| Compound | Space group | Case | Method | Remark | Result |
|---|---|---|---|---|---|
| intermetallic LuPtAl (100) surface | Pnma | 10.0 Å film | rMS-RPBEl | doubtful | density of states within about 0.2 eV of the Fermi energy 0.564 states/eV per atom |
| hafnium titanium nitride Hf5TiN6 | P-6m2 | Bi substituting for Hf (BiHf) (site 3 of 3), 1 in 20 | DFT-r2SCAN | - | density of states within about 0.4 eV of the Fermi energy 0.251 states/eV per atom |
| intermetallic HfPtPdCu (100) surface | I-4m2 | 7.9 Å film | PET-MAD-S 1.6 (machine-learned potential) | - | specific surface energy 2.16 J/m² |
| intermetallic YNiAlGa | Cmc21 | - | DFT (LDA) | - | calculated E_gap 0.00 eV |
| lead niobium oxide PbNbO3 | Pm-3m | - | DFT-PBEsol | - | density of states within about 0.4 eV of the Fermi energy 0.354 states/eV per atom |
| zinc metasilicate ilmenite (11-20) surface | - | 4.8 Å film | DFT (LDA) | doubtful: it includes the strain energy of another functional's geometry | specific surface energy 1.51 J/m² |
| intermetallic Sr7Ag3 | P63mc | - | vdW-DF-C09 | - | density of states within about 0.4 eV of the Fermi energy 0.772 states/eV per atom |
| barium gold arsenide BaAu4As2 | C2/m | (010) surface, 13.2 Å film | AM05 | - | density of states within about 0.2 eV of the Fermi energy 0.200 states/eV per atom |
| K2NaRhH6 | P-3m1 | Ba substituting for K, 1 in 12 | DFT-PBEsol | - | substitution energy E_sub -0.18 eV |
| ordered Si0.5Ge0.25Sn0.25 | Ama2 | - | PET-OMAD-S (machine-learned potential) | - | formation enthalpy 0.14 eV/atom |
| indium niobium oxide InNbO3 | R-3 | freestanding sheet, 4 layers | mBEEF | - | electron affinity χ 3.62 eV |
| zircon-type ZrSiO4 | - | Mo substituting for Zr (MoZr), 1 in 6 | CAM-B3LYP | - | calculated energy gap between occupied and unoccupied states 0.000 eV; total spin magnetic moment of the cell 2 Bohr magnetons; maximum atom-resolved spin moment 1.452 Bohr magnetons |
| zirconium tantalum carbide ZrTaC2 | - | slab model of the (010) surface, about 9 Å thick | DFT-PBEsol | - | workfunction 3.60 eV |
| RuAl2 | Fddd | (010) surface, 6.0 Å film | DFT-PBEsol | - | specific surface energy 2.60 J/m² |
| Al2GaInB2As6 | Pm | - | DFT-HSE06 | - | crystallographic density D_x 4.847 g/cm³; avg. NN distance r_NN 2.245 angstrom; lattice constant a 6.743 angstrom; lattice parameter b 3.816 angstrom; unit cell dimension c 9.450 angstrom; lattice parameter β (conventional cell) 90.49 ° |
| zirconium indium nitride Zr6In2N | Fm-3m | (111) surface, 10.3 Å film | DFT-r2SCAN | - | avg. NN distance r_NN 2.444 angstrom; distance between the top and bottom atomic planes of the slab 8.100 angstrom; shortest nearest-neighbor distance 2.203 angstrom |
| intermetallic La3Au4Sn2 (010) surface | C2/m | 7.0 Å film | HSE03 | - | density of states within about 0.2 eV of the Fermi energy 0.428 states/eV per atom |
| cesium rubidium palladium hydride CsRbPdH4 | I-4m2 | - | DFT-HSE06 | - | calculated E_gap 3.70 eV |
| intermetallic La2AgGa2 (100) surface | P4/mbm | 7.1 Å film | PET-OMAD-S (machine-learned potential) | - | specific surface energy 0.97 J/m² |
| ordered TiTa2.5Nb0.5 | I4/mmm | - | DFT-r2SCAN | - | lattice constant a 6.591 angstrom; unit cell dimension c 6.538 angstrom |
| intermetallic MnFe2Ga | Immm | - | DFT-HSE06 | - | net magnetic moment μ 2.15 μ_B/atom |
| Hf5Ru3 | P4/mmm | Ir substituting for Ru (site 1 of 2), 1 in 12 | DFT-PBEsol | - | density of states within about 0.4 eV of the Fermi energy 0.694 states/eV per atom |
| ThCsS2F | P21/m | - | DFT-HSE06 | - | lattice constant a 8.457 angstrom; lattice parameter b 4.204 angstrom; unit cell dimension c 9.467 angstrom; crystallographic density D_x 4.643 g/cm³; avg. NN distance r_NN 2.588 angstrom; lattice parameter β (conventional cell) 107.8 ° |
| Ga2TeS | C2/m | sheet, 1 layer | GLLB-SC | - | hole effective mass (harmonic mean over directions) 0.222 m₀ |
| Fe3Ge | Fm-3m | (110) surface, 6.0 Å film | DFT-r2SCAN | - | net magnetic moment μ 1.94 μ_B/atom |
| BiAlPbBaO6 | F-43m | - | BLYP+D3(BJ) | - | frequency of the highest optical mode at Γ in the computed cell 645.2 cm⁻¹ |
| intermetallic Ti2Ta5 | I4/mmm | - | DFT-r2SCAN | - | lattice constant a 3.310 angstrom; unit cell dimension c 22.76 angstrom; crystallographic density D_x 13.33 g/cm³; avg. NN distance r_NN 2.833 angstrom; shortest nearest-neighbor distance 2.821 angstrom |
| TiMo2Al2 | P4/mbm | - | AM05 | - | density of states within about 0.4 eV of the Fermi energy 0.449 states/eV per atom |
| Ba2MgAsSb | Cmc21 | (100) surface, 7.1 Å film | DFT-HSE06 | - | avg. NN distance r_NN 2.946 angstrom; distance between the top and bottom atomic planes of the slab 5.280 angstrom; shortest nearest-neighbor distance 2.559 angstrom |
| dicobalt nitride (Co2N) | Pnnm | (100) surface, 4.2 Å film | DFT-PBEsol | - | net magnetic moment μ 0.27 μ_B/atom |
| strontium bismuth oxide Sr5Bi3O | Fmmm | neutral Sr vacancy (VSr) (site 3 of 3), 36-atom cell | DFT-PBEsol | - | mean outward displacement of first-shell atoms from the defect site 0.448 angstrom; maximum displacement of a host atom from its unrelaxed position 0.448 angstrom |
| stannite Cu2CdSiTe4 | I-42m | Mo substituting for Cu, 1 in 8 | DFT-HSE06 | - | calculated largest gap near E_F 0.325 eV; calculated energy gap between occupied and unoccupied states 0.141 eV; maximum atom-resolved spin moment 1.889 Bohr magnetons |